crystal & case & functional & remark & result \\
\hline
LaF₃(0001) & reaction La* + F* + CF3COOH(g) → La(CF3COO)* + HF(g) at a top La atom (originally bonded to 9 F), 1.33 nm² supercell & RPBE//r2SCAN+rVV10 & not checked against measurements & energy of reaction for ligand uptake 0.48 eV \\
pristine Al(111) surface & reaction AlCl3 → AlCl2* + Cl* (dissociative adsorption), 1.10 nm² supercell & transition-state theory on r2SCAN+rVV10 & this method missed its lab check on barriers & lg(k/s⁻¹), adsorbed state → TS, at 100 °C 7.5; lg(k/s⁻¹), adsorbed state → TS, at 200 °C 8.7; lg(k/s⁻¹), adsorbed state → TS, at 300 °C 9.5; lg(k/s⁻¹), adsorbed state → TS, at 400 °C 10.1 \\
6L WS₂ stack with AbA BcB CaC BcB CaC BcB stacking & site letters run upward through the stack, cations lowercase and anions uppercase & optB86b-vdW & not checked against measurements; this method probably binds layers somewhat too strongly & Eb per interface 25.14 meV/Å^2 \\
SiO2 on the polar faces of Al0.25Ga0.75N & Al atom (bonded to 1 O at 1.80 Å and 3 N at 1.85 to 1.88 Å; bonded to the added O; 1.5 Å into the Al0.25Ga0.75N from the interface at the N face (000-1) of Al0.25Ga0.75N) at an N dangling bond (backed by two Ga and one Al) with O in place of the N (charge 0; 1.1 Å into the Al0.25Ga0.75N from the interface at the N face (000-1) of Al0.25Ga0.75N) in a stack & HSE06 ΔSCF & atoms' shifts narrowly missed their lab check; one small model of the interface; the frozen core made Al's shifts 12% off in test molecules & Al 2p core-level shift relative to the mean binding energy inside defect-free Al₀.₂₅Ga₀.₇₅N 0.16 eV \\